[PBEsol] Au2InPd2Sb [P-4m2]: lowest zone-center optical phonon frequency (negative if imaginary) = 58.13 cm^-1
[r2SCAN] In5P3Sb2 [I-4m2, No. 119]: Debye temperature (elastic) = 251.8 K
[LDA] RbZnP [P6_3/mmc, No. 194]: E_form = -0.46 eV atom⁻¹
[PBEsol] NaAg4I5 [I4/mmm, No. 139] (remark: without LO-TO splitting): maximum zone-center phonon frequency (no LO-TO splitting) = 177 cm^-1
[AM05] Si3Ge7 [R3m], +2% biaxial strain in the (0001) plane: ΔE vs. the undeformed cell = 9.481 meV/atom, half-trace of the in-plane stress tensor (compression negative) = 3.292 GPa
[r2SCAN] Nb2VCu2 [Fmmm]: V/N = 14.6 Å³/atom
[PET-OMAD-S (machine-learned potential)] Y3InSc4Te4 [I4mm, No. 107]: V/N = 24.7 Å³/atom
[WC] ThSiSe [I4/mmm, No. 139], +1.5% shear strain between [110] and [001]: electronic DOS in a window of about ±0.2 eV centered on the Fermi energy = 0.169 states/eV per atom
[PBEsol] Sc2ZrZn [P4/mmm, No. 123] (remark: without LO-TO splitting): maximum zone-center phonon frequency (no LO-TO splitting) = 208 cm^-1
[r2SCAN] AgCuSc2Se4 [I-42m, No. 121] (remark: without LO-TO splitting): maximum zone-center phonon frequency (no LO-TO splitting) = 274 cm^-1
[HSE12s] Mg2ZnS3 [P-3m1, No. 164]: computed band gap = 2.73 eV
[PET-OMAD-S (machine-learned potential)] HgMgS2 [P3m1, No. 156]: V/N = 23.9 Å³/atom